Calculated properties

With LDA, we obtain for anatase-phase TiO2 ((101) epilayer, biaxial strain +2%, SG C2/m, parent anatase axes) (remark: the same calculation in r2SCAN+rVV10 missed its lab check; r2SCAN+rVV10 missed a lab check of how strain shifts anatase's soft mode) a soft TO mode frequency for E ∥ a of 269 1/cm, a soft-mode frequency along the b axis of 192 1/cm, a soft phonon frequency for polarization along c of 335 1/cm, a Δε_soft/ε_ion along a of 0.69, a soft-mode dielectric strength normalised to the sum over all polar phonons (E ∥ b) of 0.90 and a ratio of the soft-mode dielectric strength to the ionic permittivity along c of 0.98.
With r2SCAN+rVV10, we obtain for Ba-alloyed SrTiO3 perovskite with 1 Ba on the Sr sublattice per 4 formula units ((001)-oriented film under -1% biaxial strain, space group P4mm, pseudocubic setting with a ≤ b) (remark: this method missed its lab check; for one orientation of the dopants; the cell is polar, so this may be a frozen ferroelectric's response; r2SCAN+rVV10 missed a lab check of how strain shifts anatase's soft mode; omits the quantum motion that keeps real SrTiO3 non-polar) a soft TO mode frequency for E ∥ a of 72 1/cm, a soft-mode frequency along the b axis of 72 1/cm, a soft phonon frequency for polarization along c of 132 1/cm, a Δε_soft/ε_ion along a of 0.17, a soft-mode dielectric strength normalised to the sum over all polar phonons (E ∥ b) of 0.17 and a ratio of the soft-mode dielectric strength to the ionic permittivity along c of 0.12.
With r2SCAN+rVV10, we obtain for perovskite-type BaTiO3 in which aluminum replaces 1 of the titanium atoms and fluorine replaces 1 of the oxygen atoms in 8 formula units (lowest-energy configuration found, zero stress, space group Cm, pseudocubic axes with a ≤ b ≤ c) (remark: this method missed its lab check; the cell is polar, so this may be a frozen ferroelectric's response) a soft TO mode frequency for E ∥ a of 94 1/cm, a soft-mode frequency along the b axis of 94 1/cm, a soft phonon frequency for polarization along c of 166 1/cm, a Δε_soft/ε_ion along a of 0.21, a soft-mode dielectric strength normalised to the sum over all polar phonons (E ∥ b) of 0.21 and a ratio of the soft-mode dielectric strength to the ionic permittivity along c of 0.12.
Calculations on Ti-site co-substituted CaTiO3 perovskite (1 Sc + 1 Nb, 8-f.u. cell) (lowest-energy config. found, stress = 0, SG P1, pseudocubic a ≤ b ≤ c) with LDA (remark: the same calculation in r2SCAN+rVV10 missed its lab check; the cell is polar, so this may be a frozen ferroelectric's response) yield a soft TO mode frequency for E ∥ a of 60 1/cm, a soft-mode frequency along the b axis of 70 1/cm, a soft phonon frequency for polarization along c of 60 1/cm, a Δε_soft/ε_ion along a of 0.13, a soft-mode dielectric strength normalised to the sum over all polar phonons (E ∥ b) of 0.24 and a ratio of the soft-mode dielectric strength to the ionic permittivity along c of 0.33.
With r2SCAN+rVV10, we obtain for perovskite CaZrO3 ((001) film at +3% biaxial strain, space group Cc, pseudocubic axes a ≤ b) (remark: this method missed its lab check; r2SCAN+rVV10 missed a lab check of how strain shifts anatase's soft mode) a soft TO mode frequency for E ∥ a of 193 1/cm, a soft-mode frequency along the b axis of 193 1/cm, a soft phonon frequency for polarization along c of 252 1/cm, a Δε_soft/ε_ion along a of 0.13, a soft-mode dielectric strength normalised to the sum over all polar phonons (E ∥ b) of 0.12 and a ratio of the soft-mode dielectric strength to the ionic permittivity along c of 0.30.
Calculations on anatase TiO2 with 4 Sc for Ti and 2 O vacancies in 8 formula units (lowest arrangement found, stress-free, space group C2/m, the ideal anatase cell's axes a ≤ b) with LDA (remark: the same calculation in r2SCAN+rVV10 missed its lab check; the anatase cell is partly reconstructed) yield a soft TO mode frequency for E ∥ a of 148 1/cm, a soft-mode frequency along the b axis of 335 1/cm, a soft phonon frequency for polarization along c of 335 1/cm, a Δε_soft/ε_ion along a of 0.18, a soft-mode dielectric strength normalised to the sum over all polar phonons (E ∥ b) of 0.39 and a ratio of the soft-mode dielectric strength to the ionic permittivity along c of 0.27.
With LDA, we obtain for (Ga, Cl) co-doped rutile TiO2 with 1 Ga replacing Ti and 1 Cl replacing O in 8 formula units (lowest-energy configuration found, relaxed to zero stress, space group Cm, parent rutile axes with a ≤ b) (remark: the same calculation in r2SCAN+rVV10 missed its lab check; the cell is polar, so this may be a frozen ferroelectric's response; undoped rutile TiO2 comes out much too soft) a soft TO mode frequency for E ∥ a of 36 1/cm, a soft-mode frequency along the b axis of 36 1/cm, a soft phonon frequency for polarization along c of 119 1/cm, a Δε_soft/ε_ion along a of 0.54, a soft-mode dielectric strength normalised to the sum over all polar phonons (E ∥ b) of 0.54 and a ratio of the soft-mode dielectric strength to the ionic permittivity along c of 0.35.
Calculations on Ba-alloyed SrTiO3 perovskite with 6 Ba on the Sr sublattice per 8 formula units (one fully relaxed SQS supercell, Cm symmetry, apc ≤ bpc ≤ cpc) with LDA (remark: the same calculation in r2SCAN+rVV10 missed its lab check; the cell is polar, so this may be a frozen ferroelectric's response; omits the quantum motion that keeps real SrTiO3 non-polar) yield a soft TO mode frequency for E ∥ a of 93 1/cm, a soft-mode frequency along the b axis of 105 1/cm, a soft phonon frequency for polarization along c of 105 1/cm, a Δε_soft/ε_ion along a of 0.40, a soft-mode dielectric strength normalised to the sum over all polar phonons (E ∥ b) of 0.14 and a ratio of the soft-mode dielectric strength to the ionic permittivity along c of 0.14.
Calculations on rutile TiO2 with 1 Hf for Ti in 8 formula units ((101) film clamped to the lattice of SnO2, space group P1, the ideal rutile cell's axes) with r2SCAN+rVV10 (remark: this method missed its lab check; for one orientation of the dopants; the cell is polar, so this may be a frozen ferroelectric's response; r2SCAN+rVV10 missed a lab check of how strain shifts anatase's soft mode; undoped rutile TiO2 comes out much too soft) yield a soft TO mode frequency for E ∥ a of 61 1/cm, a soft-mode frequency along the b axis of 57 1/cm, a soft phonon frequency for polarization along c of 87 1/cm, a Δε_soft/ε_ion along a of 0.27, a soft-mode dielectric strength normalised to the sum over all polar phonons (E ∥ b) of 0.29 and a ratio of the soft-mode dielectric strength to the ionic permittivity along c of 0.34.
With PBEsol, we obtain for perovskite BaTiO3 with 6 Zr for Ti in 8 formula units (one quasi-random cell, stress-free, space group Cmc21, pseudocubic axes a ≤ b ≤ c) (remark: the same calculation in r2SCAN+rVV10 missed its lab check; the cell is polar, so this may be a frozen ferroelectric's response) a soft TO mode frequency for E ∥ a of 78 1/cm, a soft-mode frequency along the b axis of 78 1/cm, a soft phonon frequency for polarization along c of 106 1/cm, a Δε_soft/ε_ion along a of 0.13, a soft-mode dielectric strength normalised to the sum over all polar phonons (E ∥ b) of 0.13 and a ratio of the soft-mode dielectric strength to the ionic permittivity along c of 0.12.
With r2SCAN+rVV10, we obtain for anatase TiO2 ((001) film strained 50% of the way to the lattice of SrVO3, space group I41/amd, the ideal anatase cell's axes a ≤ b) (remark: this method missed its lab check; r2SCAN+rVV10 missed a lab check of how strain shifts anatase's soft mode) a soft TO mode frequency for E ∥ a of 226 1/cm, a soft-mode frequency along the b axis of 226 1/cm, a soft phonon frequency for polarization along c of 344 1/cm, a Δε_soft/ε_ion along a of 0.87, a soft-mode dielectric strength normalised to the sum over all polar phonons (E ∥ b) of 0.87 and a ratio of the soft-mode dielectric strength to the ionic permittivity along c of 1.
Calculations on rutile-phase TiO2 doped substitutionally with 1 Ba in place of Ti and interstitially with 2 H per 16 formula units (lowest-energy config. found, stress = 0, SG P1, ideal rutile axes, a ≤ b) with r2SCAN+rVV10 (remark: this method missed its lab check; the rutile cell is partly reconstructed; the rutile cell can't hold a distortion that may lower it; the cell is polar, so this may be a frozen ferroelectric's response; undoped rutile TiO2 comes out much too soft) yield a soft TO mode frequency for E ∥ a of 39 1/cm, a soft-mode frequency along the b axis of 39 1/cm, a soft phonon frequency for polarization along c of 103 1/cm, a Δε_soft/ε_ion along a of 0.16, a soft-mode dielectric strength normalised to the sum over all polar phonons (E ∥ b) of 0.15 and a ratio of the soft-mode dielectric strength to the ionic permittivity along c of 0.14.